DFT results

We ran r2SCAN on rescaled PBEsol geometries on a self-supporting film (orientation (111), thickness 2.2 nm) of nickel in Fm-3m, no. 225 (11 atomic layers, 300 K, current along [10-1]) (remark: not checked against measurements) and found that its G$_{ball}$/W (ΔE$_F$ = -0.2 eV) is 41.0 G₀/nm, its G$_{ball}$/W (ΔE$_F$ = -0.1 eV) is 42.1 G₀/nm, its G$_{ball}$/W (ΔE$_F$ = +0.1 eV) is 44.5 G₀/nm and its G$_{ball}$/W (ΔE$_F$ = +0.2 eV) is 44.0 G₀/nm.

We ran DFT-r2SCAN on a free-standing 0.69 nm thick (100) film of NbAs in I41md (4 atomic layers, with 2.4 O atoms/nm² adsorbed in an ordered layer on the top face, 300 K, current along [001]) (remark: not checked against measurements; a slightly lower magnetic state may exist) and found that its G$_{ball}$/W (ΔE$_F$ = -0.2 eV) is 1.03 G₀/nm, its G$_{ball}$/W (ΔE$_F$ = -0.1 eV) is 0.946 G₀/nm, its G$_{ball}$/W (ΔE$_F$ = +0.1 eV) is 1.25 G₀/nm and its G$_{ball}$/W (ΔE$_F$ = +0.2 eV) is 1.57 G₀/nm.

We ran RPBE on rescaled r2SCAN geometries on a free-standing 1.87 nm thick (110) film of TaN in Fm-3m (12 atomic layers, 300 K, current along [1-10]) (remark: not checked against measurements) and found that its G$_{ball}$/W (ΔE$_F$ = -0.2 eV) is 12.9 G₀/nm, its G$_{ball}$/W (ΔE$_F$ = -0.1 eV) is 13.4 G₀/nm, its G$_{ball}$/W (ΔE$_F$ = +0.1 eV) is 13.2 G₀/nm and its G$_{ball}$/W (ΔE$_F$ = +0.2 eV) is 14.3 G₀/nm.

When a self-supporting film (orientation (0001), thickness 1.32 nm) of niobium disilicide in P6$_2$22, no. 180 (6 atomic layers, 300 K, current along [10-10]) is calculated with DFT-r2SCAN (remark: not checked against measurements), the ballistic conductance normalised to width is 7.30 G₀/nm, the specific ballistic conductance G$_b$/A is 0.429 ×10¹⁵ S/m², the ballistic G/A as a fraction of the bulk value is 1.25 and the CRTA conductivity divided by the bulk value at identical τ is 0.876.

We ran RPBE on rescaled r2SCAN geometries on a self-supporting film (orientation (110), thickness 0.87 nm) of Ru$_2$Al$_3$ in I4/mmm, no. 139 (4 atomic layers, 300 K, current along [1-1-1]) (remark: not checked against measurements) and found that its ballistic conductance normalised to width is 4.97 G₀/nm, its specific ballistic conductance G$_b$/A is 0.437 ×10¹⁵ S/m², its ballistic G/A as a fraction of the bulk value is 1.36 and its CRTA conductivity divided by the bulk value at identical τ is 1.09.

When a self-supporting film (orientation (110), thickness 1.84 nm) of cobalt in Fm-3m, no. 225 (15 atomic layers, 300 K, current along [001]) is calculated with DFT-PBEsol (remark: not checked against measurements; a lower magnetic state may have been missed), the ballistic conductance normalised to width is 33.3 G₀/nm, the specific ballistic conductance G$_b$/A is 1.40 ×10¹⁵ S/m², the ballistic G/A as a fraction of the bulk value is 0.806, the CRTA conductivity divided by the bulk value at identical τ is 0.732 and the G↑/(G↑ + G↓) in the ballistic limit (↑ = majority spin) is 32 %.

We ran PBEsol on rescaled r2SCAN geometries on a free-standing 1.66 nm thick (101) film of IrSi in Pnma (24 atomic layers, both faces Ir-terminated and cut 0.21 Å above the next Si layer, 300 K, current along [010]) (remark: not checked against measurements; functionals differ widely on its moments) and found that its ballistic conductance normalised to width is 13.7 G₀/nm, its specific ballistic conductance G$_b$/A is 0.640 ×10¹⁵ S/m², its ballistic G/A as a fraction of the bulk value is 0.923 and its CRTA conductivity divided by the bulk value at identical τ is 0.749.

When a self-supporting film (orientation (001), thickness 1.17 nm) of molybdenum disilicide in I4/mmm, no. 139 (9 atomic layers, both faces Si-terminated and cut 1.29 Å above the next Mo layer, with 9.7 N atoms/nm² adsorbed in an ordered layer on the top face, 300 K, current along [110]) is calculated with PBEsol on rescaled r2SCAN geometries (remark: not checked against measurements), the G$_{ball}$/W (ΔE$_F$ = -0.2 eV) is 4.84 G₀/nm, the G$_{ball}$/W (ΔE$_F$ = -0.1 eV) is 5.62 G₀/nm, the G$_{ball}$/W (ΔE$_F$ = +0.1 eV) is 7.49 G₀/nm and the G$_{ball}$/W (ΔE$_F$ = +0.2 eV) is 8.06 G₀/nm.